Simulation summary

Li2CuO2 (Immm), ion: Li, by: vacancy / the learned potential PET-OMat (on structures that it relaxed and DFT didn't) / Li vacancy migration barrier from a machine-learned potential: 0.42 eV / ML-potential V_Li diffusion barrier E_mig for transport in all three directions: 0.96 eV
TaC on a 2.5 nm/0.5 nm HfO2/SiO2 gate dielectric (3 C in the O plane) / drift-diffusion with the PBEsol/HSE06 barrier / threshold voltage: 0.388 V / areal carrier density in the channel: 4.81 10¹²/cm²
(100)-oriented Na2CoIrS4 surface (C2/m, No. 12), no spin / r2SCAN+rVV10 / surface energy σ: 0.9 J/m²
Cu(111) at −1.5% strain, 250 °C, 100 Pa / VASP (RPBE) (remark: counted from water less hydrogen) / energy of O*: 1.11 eV
(210)-oriented HfTa surface (Pm-3m, No. 221) / PBE / surface energy σ: 1.9 J/m²
NiPd2As2 (Ibam, No. 72), no spin / r2SCAN / atomic volume: 15 Å³ per atom
Li3LaI6 (C2/m) / PBE0 / bandgap calculated with the PBE0 hybrid functional: 4.76 eV
SrThSc2Si2 (P4/nmm, No. 129) / r2SCAN / atomic volume: 26 Å³ per atom
rhombohedral perovskite LaGaO3, no spin / r2SCAN / calculated electronic band gap: 4.4 eV [expt.: LaGaO3 (orthorhombic perovskite, Pnma): band gap 4.4 eV]
SrCa3O4 (C2/m) / r2SCAN / self-trapped hole level depth: 0.85 eV
Sr2HfCo4Si4 (I4/mmm, No. 139) / r2SCAN / calculated electronic band gap: 0.0 eV
MgInIO6 (P42nm) / HSE06 / calculated electronic band gap: 3.0 eV
LiAlSi2N4 (I-42m, No. 121) / r2SCAN / ρ: 3.18 g/cm3 / E_coh per atom: 5.52 eV/atom
braunite (Mn7SiO12) / r2SCAN+U (remark: the magnetic order is undecided) / largest site-resolved magnetic moment: 4.21 μB / saturation magnetisation μ_0M_s: 1.61 T
Ba5Ta2Nb2O15 (P-3m1, No. 164) / r2SCAN / heat of formation: -3.3 eV/atom
950 °C-grown CuGaS2 + 39% CuAlS2 alloy (anion share 1, Cu share 1, Zn dopant at 10^19 atoms/cm³) / VASP (PBEsol) / log₁₀(compensating charge density/cm⁻³): 17.93 / dopant supersaturation: -0.577 eV